With PBEsol, we obtain for the (110) face of cubic GaIrFeTi (F-43m) (thickness t = 10.5 Å) a DOS near E<sub>F</sub> (about ±0.2 eV) of 0.633 states/eV per atom, a spin polarization near the Fermi level of -38.02 % and a largest local magnetic moment (spin contribution) of 1.716 Bohr magnetons.
Calculations on orthorhombic Ag<sub>7</sub>ZnPt (Imm2) with PBEsol yield an atomic volume of 16.1 Å³ per atom.
Calculations on monoclinic chromium thiophosphate (C2/m) with PBEsol+DMFT yield a maximum PM-phase persistent d-shell moment of 3.099 Bohr magnetons and a largest instantaneous d-electron local moment of 3.306 Bohr magnetons.
With r2SCAN, we obtain for a (101) surface slab of ZnW<sub>4</sub>Ta<sub>5</sub> (t<sub>film</sub> ≈ 13 Å, surface ∥ parent {510}_cubic, outermost Ta → Hf) an E<sub>vac</sub> − E<sub>F</sub> of 3.80 eV.
With LDA, we obtain for Ca2AlF8 (C2/m) a ΔH<sub>f</sub> of -3.60 eV/atom.
Calculations on Ba2Sr2Zn3F14 (P3) with r2SCAN yield a ΔH<sub>f</sub> of -3.53 eV/atom.
With r2SCAN, we obtain for tetragonal cadmium sulphide (P4<sub>2</sub>/mnm) a calculated density of 4.486 g/cm3, an a of 7.134 angstrom, a lattice constant c of 4.203 angstrom and an average distance from Cd to its 4 nearest neighbors of 2.552 angstrom. When CdS (P63mc) is measured, the density is 4.8 g/cm³ (Ag-activated scintillator).
Calculations on the (010) face of monoclinic Al<sub>2</sub>GaPSb<sub>2</sub> (Cm) (thickness t = 6.3 Å) with r2SCAN yield a calculated energy band gap of 0.40 eV.
With PET-OMat-S (machine-learned potential), we obtain for the (001) face of orthorhombic dicobalt carbide (Pnnm) (thickness t = 4.3 Å) a surface energy γ of 2.50 J m⁻².
With HSE06, we obtain for the (10-10) face of hexagonal BiCuCa (P6<sub>3</sub>mc) (thickness t = 8.0 Å) (remark: doubtful: it includes the strain energy of another functional's geometry) a surface energy γ of 0.89 J m⁻².
Calculations on rhombohedral PdMnS<sub>2</sub> (R-3m) with PBEsol+DMFT yield a maximum PM-phase persistent d-shell moment of 2.084 Bohr magnetons and a largest instantaneous d-electron local moment of 2.618 Bohr magnetons.
With HSE06, we obtain for the point defect In<sub>i</sub>[0] in orthorhombic AlIn<sub>2</sub>ScN<sub>4</sub> (Amm2) (periodic cell with 32 atoms) a calculated widest band gap in the vicinity of the Fermi level of 1.488 eV and a calculated electronic gap between occupied and empty levels of 0.000 eV.
With HSE06, we obtain for monoclinic AlAg<sub>2</sub>La<sub>8</sub> (C2/m) a calculated energy band gap of 0.00 eV.
Calculations on the (110) face of cubic CuNiYMg (F-43m) (thickness t = 9.2 Å) with HSE06 (remark: doubtful: the k-mesh, or the interpolation on it, may be too coarse) yield a DOS near E<sub>F</sub> (about ±0.2 eV) of 0.559 states/eV per atom.
Calculations on tetragonal WTa<sub>2</sub>B<sub>2</sub> (P4/mbm) with PBEsol yield a ΔH<sub>f</sub> of -0.72 eV/atom.
Calculations on monoclinic Ni<sub>6</sub>CoFe<sub>2</sub>Mn (P2<sub>1</sub>/m) with HSE06 yield a magnetic moment of 1.67 Bohr magnetons per atom.